First-principles data

the In₄S₅Se(100) surface in #5 (14.6 Å thick film) was studied in vdW-DF-cx, where its electron affinity χ equals 5.4 eV.
the rhombohedral indium oxide(0001) surface (4.9 Å thick film) was studied in HSE06@PBE, where its electron affinity χ equals 4.1 eV. When In2O3 (Ia-3) is measured, the electron affinity is 4.5 eV.
Within LAK, the (11-20) surface of RbYS2 in R-3m (8.2 Å film) is found to have an electron affinity χ of 1.8 eV.
the anatase-type zirconia(110) surface in #141 (5.6 Å thick film) was studied in DFT (PBEsol), where its electron affinity χ equals 2.8 eV. Experimentally, ZrO2 (phase not stated) has an electron affinity of 2.07 eV.